Formula  Symmetry  Method  Result
MgZn3O4  R3m  the study of doping limits (r2SCAN+rVV10, against HSE06's band edges)  Fermi-level limit for hole doping, measured upward from the top of the valence band -0.05 eV; n-type Fermi-level pinning position below the conduction band edge -1.67 eV
BaMgSbF  #129  the study of doping limits (r2SCAN+rVV10, against HSE06's band edges)  Fermi-level limit for hole doping, measured upward from the top of the valence band 0.01 eV; n-type Fermi-level pinning position below the conduction band edge -0.23 eV; larger of the doping-limit offsets EC − E_lim(n) and E_lim(p) − EV 0.01 eV
SrB2C2  #140  the study of doping limits (r2SCAN, against HSE06's band edges)  Fermi-level limit for hole doping, measured upward from the top of the valence band 0.06 eV; n-type Fermi-level pinning position below the conduction band edge -1.76 eV
RbCuTe  P63/mmc  the study of doping limits (r2SCAN+rVV10, against HSE06's band edges)  Fermi-level limit for hole doping, measured upward from the top of the valence band -1.06 eV; n-type Fermi-level pinning position below the conduction band edge 1.10 eV
cubic boron monoarsenide  #216  the study of doping limits (r2SCAN+rVV10, against HSE06's band edges)  Fermi-level limit for hole doping, measured upward from the top of the valence band -1.02 eV; n-type Fermi-level pinning position below the conduction band edge -0.21 eV
HoWO4Br  #2  the study of doping limits (r2SCAN, against HSE06's band edges)  Fermi-level limit for hole doping, measured upward from the top of the valence band 0.32 eV
KBaPtInTe4  #140  the study of doping limits (r2SCAN, against HSE06's band edges)  Fermi-level limit for hole doping, measured upward from the top of the valence band 0.56 eV; n-type Fermi-level pinning position below the conduction band edge 0.84 eV
RbSnSb  P63mc  the study of doping limits (r2SCAN+rVV10, against HSE06's band edges)  Fermi-level limit for hole doping, measured upward from the top of the valence band -0.62 eV; n-type Fermi-level pinning position below the conduction band edge -0.24 eV
W2TeSe3  #160  the study of doping limits (r2SCAN+rVV10, against HSE06's band edges)  Fermi-level limit for hole doping, measured upward from the top of the valence band -1.19 eV; n-type Fermi-level pinning position below the conduction band edge -0.88 eV
GaAs  Pnma  the study of doping limits (r2SCAN, against HSE06's band edges)  Fermi-level limit for hole doping, measured upward from the top of the valence band -0.79 eV; n-type Fermi-level pinning position below the conduction band edge -0.47 eV
NaLiSc2Te4  R-3m  the study of doping limits (r2SCAN+rVV10, against HSE06's band edges)  Fermi-level limit for hole doping, measured upward from the top of the valence band -0.13 eV; n-type Fermi-level pinning position below the conduction band edge -0.38 eV
HfSn3O8  #47  the study of doping limits (r2SCAN, against HSE06's band edges)  Fermi-level limit for hole doping, measured upward from the top of the valence band 0.59 eV; n-type Fermi-level pinning position below the conduction band edge -1.61 eV
Li2MgAl4Te8  #5  the study of doping limits (r2SCAN+rVV10, against HSE06's band edges)  Fermi-level limit for hole doping, measured upward from the top of the valence band 0.80 eV; n-type Fermi-level pinning position below the conduction band edge 1.19 eV; doping limit (lesser of n-type and p-type) 0.80 eV
NaIn3Se3  #58  the study of doping limits (r2SCAN+rVV10, against HSE06's band edges)  Fermi-level limit for hole doping, measured upward from the top of the valence band -0.07 eV; n-type Fermi-level pinning position below the conduction band edge 0.36 eV
InGaTeSe  #187  the study of doping limits (r2SCAN+rVV10, against HSE06's band edges)  Fermi-level limit for hole doping, measured upward from the top of the valence band -0.77 eV
K2Hg3S4  #60  the study of doping limits (r2SCAN+rVV10, against HSE06's band edges)  Fermi-level limit for hole doping, measured upward from the top of the valence band 0.46 eV; n-type Fermi-level pinning position below the conduction band edge 0.46 eV; doping limit (lesser of n-type and p-type) 0.46 eV
Ge3Si  P3m1  the study of doping limits (r2SCAN, against HSE06's band edges)  Fermi-level limit for hole doping, measured upward from the top of the valence band -1.68 eV; n-type Fermi-level pinning position below the conduction band edge -0.63 eV
NaSiSe2  #12  the study of doping limits (r2SCAN, against HSE06's band edges)  Fermi-level limit for hole doping, measured upward from the top of the valence band 0.56 eV; n-type Fermi-level pinning position below the conduction band edge 0.69 eV; doping limit (lesser of n-type and p-type) 0.56 eV
Zn2TeSe  #160  the study of doping limits (r2SCAN, against HSE06's band edges)  Fermi-level limit for hole doping, measured upward from the top of the valence band -0.68 eV; n-type Fermi-level pinning position below the conduction band edge -0.24 eV
Mo7Sb8S14  P3  the study of doping limits (r2SCAN+rVV10, against HSE06's band edges)  Fermi-level limit for hole doping, measured upward from the top of the valence band -1.09 eV; n-type Fermi-level pinning position below the conduction band edge -0.46 eV
Ca2MgSe2F2  #166  the study of doping limits (r2SCAN, against HSE06's band edges)  Fermi-level limit for hole doping, measured upward from the top of the valence band 0.03 eV; n-type Fermi-level pinning position below the conduction band edge 0.98 eV; larger of the doping-limit offsets EC − E_lim(n) and E_lim(p) − EV 0.98 eV
MgZnSiO4  #62  the study of doping limits (r2SCAN, against HSE06's band edges)  Fermi-level limit for hole doping, measured upward from the top of the valence band 0.90 eV; n-type Fermi-level pinning position below the conduction band edge 0.95 eV
Sc3In3Se4S2  #164  the study of doping limits (r2SCAN+rVV10, against HSE06's band edges)  Fermi-level limit for hole doping, measured upward from the top of the valence band -0.68 eV; n-type Fermi-level pinning position below the conduction band edge 0.83 eV
Li3Y4AgSe8  #166  the study of doping limits (r2SCAN, against HSE06's band edges)  Fermi-level limit for hole doping, measured upward from the top of the valence band 0.74 eV; n-type Fermi-level pinning position below the conduction band edge 1.19 eV; doping limit (lesser of n-type and p-type) 0.74 eV
SrPdO3  #15  the study of doping limits (r2SCAN, against HSE06's band edges)  Fermi-level limit for hole doping, measured upward from the top of the valence band 0.16 eV; n-type Fermi-level pinning position below the conduction band edge -0.03 eV
Li2ZnGeSe4  #82  the study of doping limits (r2SCAN+rVV10, against HSE06's band edges)  Fermi-level limit for hole doping, measured upward from the top of the valence band 0.60 eV; n-type Fermi-level pinning position below the conduction band edge 0.99 eV; doping limit (lesser of n-type and p-type) 0.60 eV
Ca4NiO6  #167  the study of doping limits (r2SCAN, against HSE06's band edges)  Fermi-level limit for hole doping, measured upward from the top of the valence band 1.26 eV; n-type Fermi-level pinning position below the conduction band edge 0.45 eV
Ca3In2P4  #58  the study of doping limits (r2SCAN, against HSE06's band edges)  Fermi-level limit for hole doping, measured upward from the top of the valence band -0.36 eV; n-type Fermi-level pinning position below the conduction band edge 0.00 eV
Li3Ga3N4  #121  the study of doping limits (r2SCAN, against HSE06's band edges)  Fermi-level limit for hole doping, measured upward from the top of the valence band 2.15 eV; n-type Fermi-level pinning position below the conduction band edge 1.54 eV; doping limit (lesser of n-type and p-type) 1.54 eV
Ru2HfGe  #225  the study of doping limits (r2SCAN, against HSE06's band edges)  Fermi-level limit for hole doping, measured upward from the top of the valence band -1.63 eV; n-type Fermi-level pinning position below the conduction band edge 0.27 eV
copper strontium tin selenide (SrCu2SnSe4)  #40  the study of doping limits (r2SCAN+rVV10, against HSE06's band edges)  Fermi-level limit for hole doping, measured upward from the top of the valence band -0.07 eV; n-type Fermi-level pinning position below the conduction band edge 0.47 eV
InTe  C2/m  the study of doping limits (r2SCAN+rVV10, against HSE06's band edges)  Fermi-level limit for hole doping, measured upward from the top of the valence band -0.50 eV